Computed values

## orthorhombic TlAu5K3 [Imma]
DFT-r2SCAN results
shear modulus of elasticity: 16.8 GPa
E: 44.6 GPa
Poisson's ratio: 0.33
density: 9.14 g/cc
inverse volume compressibility: 42.8 GPa
universal elastic anisotropy (AU): 0.65

## Ba3RhAg2 [Pnma]
DFT-r2SCAN results
electric field gradient Vzz at Rh: 5.79 ×10²¹ V/m²
Rh quadrupolar asymmetry parameter ηQ: 0.48

## monoclinic BiSnY4Se2 [P2/m]
r²SCAN+rVV10 results
Fermi-level density of states g(EF) in the presence of SOC: 0.27 per eV per atom

## hexagonal Pt2MgBa3O9 [P6_3/mmc]
DFT-r2SCAN results
calculated band gap: 0.00 eV

## monoclinic BiSm2Na3S6 [C2/m]
DFT-r2SCAN results
electric field gradient Vzz at Bi: -3.50 ×10²¹ V/m²
Bi quadrupolar asymmetry parameter ηQ: 0.10
absolute value of the nuclear quadrupole coupling constant of bismuth: 35.8 MHz
maximum bismuth nuclear quadrupole resonance (NQR) frequency: 5.96 MHz

## trigonal RuCdLiF6 [P-31c]
r²SCAN shifted to the HSE06 gap results
energy at which direct absorption first reaches 1 per micrometre: 4.33 eV
calculated absorption onset energy minus bandgap: 1.55 eV
energy at which direct absorption first reaches 10 per micrometre: 6.93 eV
coefficient of direct absorption for 589 nm light: 0.00 per μm
ideal solar conversion efficiency of a 0.5 micron thick PV cell without phonon-assisted absorption: 1.8 %

## rhombohedral Tm6SbO12 [R-3]
DFT-r2SCAN results
average volume per atom: 12.9 A^3/atom

## Cs2NaGdAt6 [Fm-3m]
r²SCAN+rVV10 shifted to the HSE06 gap results
energy at which direct absorption first reaches 10 per micrometre: 4.50 eV
coefficient of direct absorption for 589 nm light: 0.00 per μm
ideal solar conversion efficiency of a 0.5 micron thick PV cell without phonon-assisted absorption: 1.1 %

## tetragonal CdNa2SiO4 [I-4]
DFT-r2SCAN results
mh (∥ ab): 4.3 m₀
hole eff. mass (c direction): 5.3 m₀

## LaMg3Ni [P21/m]
DFT-r2SCAN results
C11: 90.0 GPa
C12: 26.9 GPa
C13: 30.9 GPa
C22: 70.6 GPa
C23: 28.5 GPa
C33: 83.8 GPa

## orthorhombic InAgPtPd [Pmmm]
DFT-r2SCAN results
Fermi-level density of states g(EF) in the presence of SOC: 0.22 per eV per atom

## trigonal Cr4TiZr [P-3m1]
DFT-r2SCAN results
absolute value of the nuclear quadrupole coupling constant of titanium: 1.51 MHz
maximum titanium nuclear quadrupole resonance (NQR) frequency: 0.317 MHz

## orthorhombic ZnRu2Y2 [Immm]
DFT-r2SCAN results
shear modulus of elasticity: 36.6 GPa
E: 98.8 GPa
Poisson's ratio: 0.35
density: 7.43 g/cc
inverse volume compressibility: 107 GPa
universal elastic anisotropy (AU): 0.34

## Ti2RuAl3 [P63/mmc]
DFT-r2SCAN results
remark: metallic, and in good metals electrons carry most of the heat
B/G: 1.53
compressional wave velocity: 7.51 km s⁻¹
transverse speed of sound: 4.44 km s⁻¹
average elastic wave velocity vm: 4.92 km s⁻¹
ΘD: 589 K
lower limit of lattice thermal conductivity: 1.5 W m⁻¹ K⁻¹

## triclinic C12H8N6O2S2 [P-1]
r²SCAN+rVV10 results
mh* (7° from c): 8.6 m₀
hole effective mass mh* at 19° from the b* axis: 49 m₀

## NaTlMg2F6 [P4/mmm]
DFT-r2SCAN results
⟨q_Bader⟩(Na): 0.93 e
⟨q_Bader⟩(Tl): 0.86 e
⟨q_Bader⟩(Mg): 1.79 e
⟨q_Bader⟩(F): -0.90 e